| crystal | space group | system | functional | remark | result | experiment |
|---|---|---|---|---|---|---|
| ordered Sn<sub>0.25</sub>Ge<sub>0.625</sub>Si<sub>0.125</sub> | P1, triclinic | - | r2SCAN | - | electronic density of states near the Fermi level (within about 0.4 eV) 0.052 states/eV per atom | - |
| Zn3Ta2NbF18 | Immm | - | PBEsol | - | volume per atom 16 A^3/atom | - |
| CeIrGa<sub>3</sub> | Fmm2, orthorhombic | - | HSE06 | - | electronic density of states near the Fermi level (within about 0.4 eV) 0.646 states/eV per atom | - |
| ordered Fe<sub>3</sub>Si<sub>0.5</sub>Ge<sub>0.5</sub> | P4/mmm, tetragonal | - | MS2 | doubtful: the cells may be in different spin or electronic states, so their differences needn't come from the stated change | net magnetization 1.0 μB/atom | - |
| copper aluminium ditelluride | I-42d, tetragonal | - | PBEsol | - | calculated max. energy gap near E<sub>F</sub> 1.139 eV; calculated energy gap between occupied and unoccupied states 1.139 eV | band gap = 2.06 eV (chalcopyrite, 300 K) |
| LiBaBi | P6<sub>3</sub>/mmc, hexagonal | Sb incorporated on the Bi sublattice (Sb<sub>Bi</sub>), 1 in 8 | PBEsol | - | energy of substitution -0.3 eV | - |
| Ti3MoSi4 | Pmmm | - | HSE06 | - | electronic density of states near the Fermi level (within about 0.4 eV) 0.419 states/eV per atom | - |
| As<sub>3</sub>PSe<sub>6</sub> | Cm, monoclinic | - | r2SCAN+D3(BJ) | - | calculated E<sub>gap</sub> 0.8 eV | - |
| CdI2-type silicon(IV) sulfide | - | C incorporated on the S sublattice (C<sub>S</sub>), 1 in 48 | LDA | doubtful: it includes the strain energy of another functional's geometry | energy of substitution 4.7 eV | - |
| RuSn | Pm-3m, cubic | neutral vacant Sn site (Va<sub>Sn</sub>), 32-atom cell | r2SCAN | - | total spin moment m<sub>s</sub> of the cell 0.000 μB; largest local magnetic moment (spin contribution) 0.000 μB | - |
| SrBiSe<sub>2</sub>F | P4/nmm, tetragonal | - | PET-MAD-S 1.6+D3(BJ) (machine-learned potential) | - | softest optical mode frequency at q = 0 (negative if unstable) 24.50 cm^-1 | - |
| Hf<sub>3</sub>Zr<sub>2</sub>Nb<sub>2</sub>N<sub>7</sub> | R3m, rhombohedral | - | r2SCAN | - | bulk modulus K 281 GPa | - |
| Zr<sub>2</sub>Fe<sub>3</sub>Ge | P6<sub>3</sub>/mmc, hexagonal | neutral vacant Zr site (Va<sub>Zr</sub>), 36-atom cell, from the pure elements | MACE-MPA-0 (machine-learned potential) | - | E<sub>form</sub> 2.6 eV | - |
| Zr<sub>3</sub>NbAl<sub>2</sub>C<sub>2</sub> | P3m1, trigonal | (11-20) slab, 4.8 Å film | HSE06 | doubtful: it includes the strain energy of another functional's geometry | surface energy 2.3 J m⁻² | - |
| Rb2Ag2ZrSe2Te2 | C2 | K substituting for Rb, 1 in 8 | r2SCAN | - | energy of substitution 0.1 eV | - |
| Ta3NbW2Ru2 | Pmm2 | - | TM | - | electronic density of states near the Fermi level (within about 0.4 eV) 0.544 states/eV per atom | - |
| MgAsSe3 | R-3 | - | rev-vdW-DF2 | - | median photon energy of the optical transitions 3.669 eV | - |
| Ti<sub>6</sub>Bi<sub>2</sub>N | P-3m1, trigonal | (0001) slab, 14.4 Å film | r2SCAN | - | mean nearest-neighbour distance 2.269 angstrom; separation of the film's two opposite outermost atomic planes 12.74 angstrom; minimum interatomic distance 2.045 angstrom | - |
| Ni5Al | P-62m | (10-10) surface, 3.7 Å film | r2SCAN | - | net magnetization 0.5 μB/atom | - |
| L12 FePt3 | Pm-3m | Zr substituting for Fe, 1 in 8 | PET-OMat-S (machine-learned potential) | not the ground state | energy of substitution -3.0 eV | - |
| Sc6PdSi2 | P31m | - | PBEsol | doubtful: the cell's symmetry or starting geometry may have kept it from a lower structure | electronic density of states near the Fermi level (within about 0.4 eV) 1.313 states/eV per atom | - |
| ScZrZn<sub>2</sub> | Fm-3m, cubic | (110) slab, 11.6 Å film | r2SCAN | - | surface energy 1.6 J m⁻² | - |
| Cd<sub>2</sub>Ge<sub>2</sub>PBiAs<sub>2</sub> | C2, monoclinic | - | PET-OMat-S (machine-learned potential) | - | volume per atom 28 A^3/atom | - |
| ZrSn3S7Se | Pm | sheet, 1 layer | rVV10 | - | VBM depth below vacuum 6.3 eV | - |
| ordered Ge<sub>0.2</sub>Si<sub>0.8</sub>O<sub>2</sub> | F222, orthorhombic | neutral vacant Si site (Va<sub>Si</sub>), 30-atom cell, from the pure elements | SCAN | doubtful: it includes the strain energy of another functional's geometry | E<sub>form</sub> 14.2 eV | - |
| La<sub>6</sub>In<sub>2</sub>CO | Fm-3m, cubic | Si incorporated on the C sublattice (Si<sub>C</sub>), 1 in 4 | PBEsol | - | electronic density of states near the Fermi level (within about 0.4 eV) 0.626 states/eV per atom | - |
| SrLa<sub>2</sub>RuO<sub>6</sub> | R-3, rhombohedral | - | GW (G₀W₀@r2SCAN) | - | calculated energy gap between occupied and unoccupied states 1.569 eV | - |
| CBiO<sub>3</sub> | R-3m, rhombohedral | sheet, 2 layers | HISS | - | calculated minimum direct band gap 3.472 eV | - |
| ordered Zr<sub>0.6</sub>Ti<sub>0.4</sub>N | Immm, orthorhombic | (010) slab, 8.9 Å film | PBEsol | - | electronic density of states near the Fermi level (within about 0.2 eV) 0.478 states/eV per atom | - |
| PdRuF<sub>6</sub> | R-3, rhombohedral | (10-10) slab, 5.8 Å film | PBEsol | - | VBM depth below vacuum 7.0 eV | - |
| HfNb2MoC4 | C2/m | - | AM05 | doubtful: it includes the strain energy of another functional's geometry | formation enthalpy -0.6 eV atom⁻¹ | - |
| ZrRh<sub>5</sub>P | P4/mmm, tetragonal | neutral vacant Rh site (Va<sub>Rh</sub>) (12-fold site), 28-atom cell, from the pure elements | HSE06 | doubtful: it includes the strain energy of another functional's geometry | E<sub>form</sub> 2.5 eV | - |